DFT results

Task: estimate the PBEsol result for Au$_{3}$Ge (Pm$\bar{3}$m).
Answer: D(E) averaged from about 0.2 eV below to about 0.2 eV above E$_{F}$ 0.292 states/eV per atom, average Fermi velocity 8.974 10⁵ m/s, Hill shear modulus 8.68 GPa, Hill-averaged Young's modulus 25.50 GPa, energy relative to the Pmmn phase 49.80 meV/atom and Voigt-Reuss-Hill Poisson ratio ν$_{VRH}$ 0.469

Task: estimate the PBEsol result for URuSb2 (P4/nmm).
Answer: V/N 21.0 Å3/atom

Q: What does rVV10 give for CoIr$_{4}$Pt$_{3}$Sr$_{8}$ (R3m)?
A: The magnetic moment per atom is 0.14 μ_B/atom.

Q: What does PBEsol give for ordered Na$_{0.8}$Li$_{0.2}$I (R$\bar{3}$m) (+2% biaxial strain in the (11-20) plane)?
A: The V/N is 32.2 Å3/atom.